At the rev-vdW-DF2 level, the reaction SiHI2* → SiI2* + H* on Si-terminated Mo3Si(110) precovered with 4.4 Cl per nm² (1.35 nm² cell) (remark: this method missed its lab check on clean surfaces' barriers) shows a reverse barrier height, Eb,rev, from products at infinite separation on the surface of 0.19 eV. According to r2SCAN meta-GGA, C_Si-Ga_Si in 4H-silicon carbide (No. 186) (4H stacking, defect charge -1, Si site with 4×C at 1.89 to 1.90 Å plus Si site with 4×C at 1.88 to 1.89 Å) has a net atomic charge from Bader analysis for one C atom 1.0 Å from the center of the defect of -1.78 e, a net atomic charge from Bader analysis for one C atom 1.5 Å from the center of the defect of 0.09 e, a net atomic charge from Bader analysis for one C atom 2.2 Å from the center of the defect of -2.57 e, an average partial charge from Bader analysis of 2 carbon atoms 2.3 Å away from the defect center of -2.04 e, an average partial charge from Bader analysis of 4 silicon atoms 2.6 Å away from the defect center of 2.75 e and an average Bader charge of 2 C atoms 3.1 Å from the defect center (lower-valued of 2 types at that distance) of -2.56 e. At the ωB97M-V/SMD//B3LYP-D4 level, H₃PO₄-promoted Si–O bond cleavage by water in the hafnium silicate cluster SiF₃-OHf(OH)₃ in aqueous solution (3 extra explicit H2O, [etchant] = 1 M, associative pathway) (remark: this method missed its lab check; the metal has fewer neighbors than in many solids, so may react far more easily than its film; the metal may hold too few waters; forms with a further bridge, which can be much lower, were left out) shows a Gibbs free energy barrier at 25 °C (largest rise from the reactants or any preceding minimum, including off-path minima) of 51.4 kJ/mol and a common logarithm of the transition-state theory (TST) rate per bond per second in 1 molar etchant at 25 °C of 3.8. According to HSE06 ΔSCF, an O atom (bonded to 4 Hf at 2.08 to 2.42 Å; 2.1 Å from the defect's centre; 5.3 Å into the monoclinic HfO2 from the interface) at an O vacancy (charge +2; 5.9 Å into the monoclinic HfO2 from the interface) in a stack of m-HfO₂(001) on a-SiO₂ (remark: atoms' shifts narrowly missed their lab check; one small model of the interface) has an O 1s core-level shift relative to the mean binding energy inside the defect-free monoclinic HfO₂ of 1.24 eV. According to r2SCAN+rVV10, the reaction O-AlBr2* + H2O → O-AlBr(OH)* + HBr (co-reactant's ligand exchange; following O-H* + AlBr3 → O-AlBr2* + HBr; the grafted Al is bonded to one O and one OH of the surface) on low-cristobalite SiO₂(101) carrying 4.9 single (Q³) SiOH groups per 100 Å² (lateral cell size 1.63 nm²) (remark: not checked against measurements) has a ΔE_rxn (separated reactants → separated products) of 0.55 eV and an energy of reaction ΔEr at the most favourable site studied (reactants and products both separated) of 0.07 eV. According to rev-vdW-DF2, the reaction AlH3(N(CH3)3)* → AlH2(N(CH3)3)* + H* on Mo(110) precovered with 5.3 I per nm² (1.12 nm² cell) (remark: this method missed its lab check on clean surfaces' barriers; it may split as it lands) has a forward activation barrier from the adsorbed reactant of 0.25 eV. According to r2SCAN+rVV10, a heterobilayer of parallel GaSe-type InS stacked on SnSe₂ in the AbC BccB configuration (site order bottom to top, uppercase = anion, coherently strained layers) (remark: not checked against measurements) has an energy relative to AbC AbbA stacking of -0.52 meV per unit cell, an interlayer distance between facing atomic planes of 3.107 angstrom, an electrostatic potential step Δφ across the slab (vacuum above minus below) of -2.0 mV, an interlayer shear mode frequency in the rigid-layer approximation of 14.5 1/cm, an out-of-plane rigid-layer mode frequency of 26.7 1/cm and an electron transfer between the layers (positive when the upper layer gains electrons) of -0.29 ×10¹² cm⁻². According to BEEF-vdW on rev-vdW-DF2 geometries, an ordered monolayer of the thiol C12H23F3S (R-SH → RS* + ½ H2, R = 12,12,12-trifluorododecyl) on pristine Al(111) (molecules packed at 3.63 per nm², 1 to a cell) (remark: not checked against measurements) has a surface work function prior to functionalisation of 4.28 eV. At the rev-vdW-DF2//r2SCAN+rVV10 level, acetylacetone (enol) adsorbed on bare Ge(111), with adatoms and rest atoms (2×2) (molecular adsorbate, areal density 0.60 nm⁻²) (remark: the same calculation in r2SCAN+rVV10 missed its lab check) shows an E_ads (negative for stable adsorption) of -0.43 eV. According to optB88-vdW//rev-vdW-DF2, the SiHI₂ adsorbate on the silicon-terminated (111) face of C54-structured TiSi₂ already covered by 8.8 additional silicon atoms per square nanometer (lateral cell area: 1.36 nm²) (remark: the same calculation in rev-vdW-DF2 missed its lab check on clean surfaces) has a formation energy taking HI(g), SiH₄(g) and H₂(g) as reference states of -2.40 eV and a change in adsorption energy relative to the clean surface (positive = weaker binding) of 0.09 eV. At the r2SCAN+rVV10 on rescaled rev-vdW-DF2 geometries level, subsurface interstitial F under the Pd(111) surface (the most weakly bound atom of an adsorbed layer of 10.1 F atoms/nm² (6 per cell), with the others left on the surface, most stable site 2.15 to 4.3 Å deep) (remark: the same calculation in rev-vdW-DF2 missed its lab check on pure metals; metastable, as a structure with a displaced host atom lies over 1 eV lower; reference state: metastable, as a structure with a displaced host atom lies lower) shows a ΔE relative to on-surface F of 2.24 eV. At the r2SCAN meta-GGA level, an O atom (bonded to 2 In and 1 Ga; 3.16 Å from the defect) at an O vacancy (charge 0; the missing O was bonded to 1 In and 2 Ga; nearest metals In at 1.7 Å, Ga at 1.8 Å, Ga at 2.6 Å, Ga at 3.1 Å and In at 3.8 Å) in amorphous mixed oxide of indium, gallium and zinc in the atomic proportions 3:2:1 (remark: not checked against measurements; a learned potential made the glass; with the core hole its sign may differ) shows an O 1s binding energy shift without final-state effects, relative to the O average in the defect-free film of -0.25 eV and an initial-state O 1s core-level shift (CLS) from the same atom's binding energy in the pristine structure of 0.02 eV. At the r2SCAN with HSE06 band edges level, Ba_Zn in inverse spinel zinc orthostannate (No. 91) (Wyckoff 4c, CN = 4 (O), d_avg = 1.99 Å, μi = μi(elemental phase)) (remark: not converged with the cell's size; not checked against measurements) shows a ΔHf (EF = E_VBM + Eg/2) of -1.35 eV and a ground-state defect charge for EF − EV = Eg/2 of 0.00 e. At the r2SCAN+rVV10//rev-vdW-DF2 level, an adlayer of EtCp on Al-terminated NiAl(100) (1.49 nm² cell) (remark: not checked against measurements; a forced packing, past saturation) shows an average formation energy per adsorbate at a coverage of 5.4 nm⁻², relative to gas-phase CH₄ and H₂ of 7.60 eV. At the HISS + transition-state theory with r2SCAN prefactors level, interstitial H in amorphous In-W oxide (In:W = 14:1) (mean over samples) (remark: a learned potential made the glass; the activation energy is too high, to judge by measurements on In-Ga-Zn oxides) shows a log10(D [cm²/s]) (q = +1, T = 100 °C) of -19.6, a log10(D [cm²/s]) (q = +1, T = 200 °C) of -15.8, a log10(D [cm²/s]) (q = +1, T = 300 °C) of -13.3 and a log10(D [cm²/s]) (q = +1, T = 400 °C) of -11.5. At the r2SCAN with HSE06 band edges level, Ba_Ga in luzonite Ga₀.₇₅Al₀.₂₅As (No. 215) (ordered phase of the alloy) (remark: this method missed its lab check) shows a q_max (stable charge states) of 1 e and a lowest stable defect charge state of -1 e. At the r2SCAN+rVV10 level, the reaction Mg* + 2 Cl* + 2 Hacnac(g) → Mg vacancy + Mg(acnac)2(g) + 2 HCl(g) (acnac = 4-iminopent-2-en-2-olate) at a top Mg atom (originally bonded to 5 Cl) on MgCl2(10-14) (1.56 nm² cell) (remark: this method missed its lab check on which materials etch) shows a ΔE_rxn per atom removed (overall reaction) of 2.84 eV. At the HSE06 on r2SCAN geometries level, an O atom (bonded to 3 Ga; 3.26 Å from the defect) at interstitial H (charge -1; as H on metal; nearest metals Ga at 1.6 Å, Ga at 2.3 Å, Ga at 3.0 Å, Ga at 3.1 Å and Ga at 3.2 Å) in amorphous Ga2O3 (remark: such values missed their lab check; a learned potential made the glass; usually not the lowest form at this charge) shows a C_Q(¹⁷O) of 6.36 MHz. According to rev-vdW-DF2, S in place of one Ru atom in the top plane of the Al/Ru-terminated RuAl(110) surface (S relaxes off the site) (remark: metastable, as the impurity lies lower away from the site) has a Δz of S from the topmost clean-surface atoms (positive outward) of 1.33 angstrom, an off-center displacement of S of 1.91 angstrom, a r(S–nearest Ru) of 2.30 angstrom, a r(S–nearest Al) of 2.41 angstrom, an AIM atomic charge q_S of -1.07 e and a largest host-lattice atomic displacement u_max of 0.25 angstrom. According to r2SCAN ΔSCF on r2SCAN+rVV10 geometries, a C atom (bonded to 2 H, C and S) of intact adsorbed EtSH on adsorbate-free (100) surface of Si₀.₅Ge₀.₅ with p(2×2)-ordered tilted dimers (at a coverage of 0.82/nm²) (remark: its lab check passed, but had no case like this; one random arrangement of the alloy; less sure, as electrons probably drifted into a level that the hole pulls down) has a C 1s core-level binding energy (CLBE, from the surface's pre-adsorption vacuum level, aligned to one measured peak) of 290.66 eV. According to r2SCAN+rVV10, interstitial Co in rhombohedral Bi2Se3 (R-3m) has a distance between Co and its nearest neighbor Se in the +2 charge state of 2.32 angstrom and a distance between Co and its nearest neighbor Se in the +1 charge state of 2.66 angstrom. According to r2SCAN+rVV10, an unsupported 6-cation-layer Hf₀.₅Zr₀.₅O₂ (-111) slab cleaved from the monoclinic P21/c phase (Hf and Zr in alternate planes, bare, doped with 1 Si for Hf per 44 Å² cell, dopants in the middle layers) (remark: not checked against measurements) has a layer-resolved mean bond-vector change on doping, cation layer 1 from either surface, face-averaged of 0.07 angstrom, a layer-resolved mean bond-vector change on doping, cation layer 2 from either surface, face-averaged of 0.12 angstrom and a layer-resolved mean bond-vector change on doping, cation layer 3 from either surface, face-averaged of 0.28 angstrom. According to r2SCAN with semicore states, an O atom (bonded to 1 In and 3 Zn at 1.91 to 2.12 Å) (the lower in coupling of 2 such) in a-In-Zn-O (cation ratio In:Zn = 1:2) (quenched structure 7, no defects) (remark: such values missed their lab check; a learned potential made the glass) has a C_Q(¹⁷O) of 2.89 MHz. According to r2SCAN+rVV10, a molybdenum vacancy close to the a-HfO₂/ML-MoS₂ interface (3.1 Å into the monolayer MoS2 from interface 2, at a site bonded to 6 S, Fermi level at the VBM of monolayer MoS2, against bcc Mo) (remark: one site in one model; the carrier is trapped on other atoms nearby; not converged with the cell's size; not checked against measurements) has a formation energy for a defect charge of +1 of 6.70 eV, a formation energy for a defect charge of -2 of 9.40 eV and a formation energy for a defect charge of -3 of 11.04 eV. At the r2SCAN meta-GGA level, an O atom (bonded to 2 In and 1 Ga; 2.92 Å from the defect) at an O vacancy holding one H (charge -1; as H on metal; the missing O was bonded to 3 Ga; nearest metals Ga at 1.6 Å, In at 2.2 Å, Ga at 2.3 Å, Ga at 2.9 Å and Ga at 3.4 Å) in a-In-Ga-O (cation ratio In:Ga = 1:2) (remark: not checked against measurements; a learned potential made the glass; metals trap two of the electrons, and in HSE06 such forms are almost never as stable as charge +1; without the cell's charged background, about 0.2 eV higher per unit of positive charge; with the core hole its sign may differ) shows an O 1s binding energy shift without final-state effects, relative to the O average in the defect-free film of -0.30 eV and an initial-state O 1s core-level shift (CLS) from the same atom's binding energy in the pristine structure of -0.12 eV. At the r2SCAN+rVV10 level, one CH4 molecule in hydrogenated amorphous silicon carbonitride (SiCN:H) with 21% H (modelled as Si46N32C26H28) (at one cell's bottleneck, in a ring of 10 Si, 6 C and 4 N atoms, centred 1.82 Å from the nearest atom of the undisturbed glass, closest contact H to H 1.73 Å) (remark: not checked against measurements; the glass is a bond-switching model; for the intact gas, which may also react with the glass) shows an Ea for permeation (highest transition state on the easiest route through the glass vs. the free gas) of 0.99 eV and a ZPE correction to the permeation barrier of 0.12 eV. According to HSE06 hybrid DFT, O_N-V_N in wurtzite gallium nitride (charge +1, spin 1/2, about Cs symmetry, nucleus: N with 4 Ga at 1.94 Å, 4.83 Å from the atom with the most spin, mean of 2 alike) has a l = 1 component of the spin population in the atom's PAW sphere of 0.025 electrons. At the LAK on r2SCAN geometries level, an O atom (bonded to 3 In and 1 Zn; 2.79 Å from the defect) at interstitial H (charge -1; as a hydroxyl; nearest metals Zn at 2.5 Å, In at 2.7 Å, In at 2.9 Å, In at 2.9 Å and In at 3.1 Å) in a-In-Zn-O (cation ratio In:Zn = 5:1) (remark: such values missed their lab check; a learned potential made the glass; it may ionize in a larger cell; metals trap two of the electrons, and in HSE06 such forms are almost never as stable as charge +1; includes a lasting rearrangement of the glass) shows a C_Q(¹⁷O) of 2.92 MHz. At the HSE06 hybrid DFT level, Ca_Hf-N_O in monoclinic hafnium oxide (lowest-energy configuration for each charge state) (remark: the supercell may bias an open shell's anisotropy; not checked against measurements) shows a lowest principal elastic dipole moment at charge +1 and EF = Ev (positive sign: defect expands the lattice) of 9.3 eV, a P2 (principal elastic dipole components ordered P1 ≤ P2 ≤ P3, positive = expansive), q = +1, EF = E_VBM of 14.5 eV and a largest principal elastic dipole component, q = +1, Fermi level referenced to and set at the VBM (positive sign for lattice dilation) of 18.3 eV. According to rev-vdW-DF2, COOH* → CO* + OH* on aluminum-terminated D0₂₃-phase ZrAl₃(110) has a length of the breaking C-O bond in the transition state of 1.78 angstrom, a magnitude of the imaginary frequency at the transition state in the rigid-slab approximation of 305 1/cm, a transition-state net Bader charge of the adsorbate of -1.51 e and a zero-point energy correction to the forward activation energy of -0.09 eV. According to r2SCAN+rVV10, the reaction W-O + H2O → W-OH + H-O of one molecule with one W-O bond in glassy WO₃ (transition state of the reaction at one 1.76 Å bond chosen for a low-energy saddle point, where the W under attack has 5 O neighbours and the leaving O has 2 W, its other bond lying at 126° to this one) (remark: a learned potential made the glass; other bonds change too; its cells are open ones, with large voids) has an imaginary vibrational frequency with the remaining glass atoms frozen of 887 1/cm, an internuclear distance r between the attacked tungsten and the leaving oxygen of 2.28 angstrom, a W···O separation of the attacked centre and the guest molecule's O of 2.05 angstrom, a separation between the incoming molecule's O and the transferred H of 1.18 angstrom and a leaving O–transferred H separation of 1.26 angstrom. According to B3LYP-D4/C-PCM, acidic hydrolytic scission of Si-H in the SiGe cluster model SiH(GeH₃)₂-H by H₃O⁺ in water (adduct-free direct pathway, 1 M etchant, 3 added explicit waters) (remark: this method missed its lab check; probably too high, as the hydronium must stay beside the bond) has a rise in G at 25 °C evaluated between the same two points as the ωB97M-V barrier of 143.1 kJ/mol.